Crystal  System  Functional  Remark  Ru-H distance of the bond formed in the reaction, in the product geometry [Å]
β-Si3N4(0001) with 6.0 OH and 6.0 NH per nm², carrying the product of O-H* + Ru(EtCp)(dmpd) → O-Ru(EtCp)* + Hdmpd  reaction Ru(EtCp)* + H2 → RuH* + EtCpH, lateral cell area: 1.50 nm²  r²SCAN+rVV10  a structure isn't fully relaxed; the reference surface relaxed to a lower form; the slab has a lower form  1.55